Computed values

Q: What does HSE06 give for a (100)-oriented film of Ca4GeS5 (about 9 Å thick (on the ordered crystal's own axes))?
A: The theoretical Eg^dir is 3.254 eV.

Q: What does HSE06+D3 give for an isolated sheet of ZnPSeS2 (space group No. 12) (2 layers)?
A: The theoretical Eg^dir is 3.270 eV.

Task: estimate the r²SCAN+D3(BJ) result for a (100) slab of CdZn4SeTe4 (space group No. 44) (4.3 Å film).
Answer: theoretical Eg^dir 2.706 eV

Q: What does HSE06 give for a (110) slab of chalcopyrite lithium aluminum ditelluride (15.7 Å film)?
A: The theoretical Eg^dir is 3.003 eV.